Computed values

Task: estimate the HSE06 on r²SCAN geometries result for an In atom (bonded to 5 O at 2.09 to 2.22 Å) (the lower in coupling of 2 such) in low-density amorphous InGaZnO$_4$ (4.75 g/cm³) (no defects, quench #2) (remark: such values missed their lab check, which had only other elements; a learned potential made the glass).
Answer: QCC C_Q for In-115 -125 MHz

Task: estimate the LAK on r²SCAN geometries result for an In atom (bonded to 5 O; 3.98 Å from the defect) at an O vacancy (charge 0; the missing O was bonded to 4 Zn; nearest metals Zn at 1.6 Å, Zn at 1.7 Å, Zn at 1.8 Å, Zn at 1.9 Å and Zn at 2.7 Å) in amorphous In-Ga-Zn oxide (In:Ga:Zn = 1:3:6) (remark: such values missed their lab check, which had only other elements; a learned potential made the glass; the sign means little, as η is near 1).
Answer: QCC C_Q for In-115 -253 MHz